When LaYCu2Al6 (Amm2) is calculated with MACE-MPA-0 (machine-learned potential), the lowest zone-center optical phonon frequency (negative if imaginary) is 94.68 cm^-1.
We ran LAK on AlZnPt₂Sr (I4̄m2) and found that its density of electronic states g(E) within roughly 0.2 eV on either side of the Fermi level is 0.386 states/eV per atom.
We ran DFT-r2SCAN on ScCu2Ga4 (R-3m) and found that its calculated VBM–CBM gap is 0.0 eV.
We ran DFT-r2SCAN on W₄La₂SiGe₃C₂ (I4mm) (uniaxial strain ∥ [110]: -0.8%) and found that its lowest zone-center optical phonon frequency (negative if imaginary) is 68.80 cm^-1.